First-principles data

PET-OMAD-S (machine-learned potential) predicts that BaMg$_{2}$Sb$_{2}$ in P-3m1 (keeping the BaMg$_{2}$Bi$_{2}$ lattice) has an elastic tensor component C$_{44}$ of 23.43 GPa, a Poisson's ratio (Hill) of 0.205, a polycrystalline longitudinal elastic wave velocity v$_{l}$ of 3.674 km s⁻¹, an isotropic aggregate V$_{S}$ of 2.237 km s⁻¹ and a Debye temperature (elastic) of 228.4 K.
LDA gives Lu in P63/mmc a D(E) averaged from about 0.2 eV below to about 0.2 eV above E$_{F}$ of 1.593 states/eV per atom and a Fermi velocity averaged over the Fermi surface of 3.357 10⁵ m/s.
r2SCAN predicts that hcp scandium in P6$_{3}$/mmc has a room-temperature resistivity of 57.0 uOhm cm. When it is measured, the resistivity is 56.2 μΩ cm (α, 298 K).
GFN1-xTB (tight binding) predicts that zinc-blende SiGe in F-43m (-2.4% biaxial strain in the (001) plane, other dimensions held) has a calculated energy band gap of 0.16 eV. Experimentally, Si0.5Ge0.5 (alloy, amorphous) has an optical gap of 1.45 eV (film, hydrogenated a-Si,Ge:H, about 50 at.% Ge, glow discharge, Tauc plot).